Simulation summary

Compound & Case & Method & Remark & Lowest harmonic frequency in the band [cm^-1] & Harmonic frequency ω of the band's highest-frequency mode [cm^-1] \\
\hline
(101)-oriented alpha-cristobalite SiO₂ with 4.9 Q3 Si-OH surface sites per nm² & band of the bend of CH bonded to two C and Ru (mixed with the C-C stretch of CH bonded to two C and Ru; the 3rd highest in wavenumber of 6 such; 2 modes per cell) at the reacting site before the step O-Ru(C5H5)(CO)2* + H2O → O-Ru(OH)(CO)2* + CpH (earlier: RuCpEt(CO)2 binds at O-H and loses Et as C2H6), cell covering 1.6 square nanometres & r2SCAN+rVV10 & such values missed their lab check in r2SCAN+rVV10 & 1073 & 1081 \\